With DD-RSH-CAM, we obtain for MgO (space group Pm-3m) (at 12 GPa) a calculated E_gap of 6.6 eV. In experiments on MgO (phase not stated) at ambient pressure, the band gap is 7.8 eV (bulk value, approximate).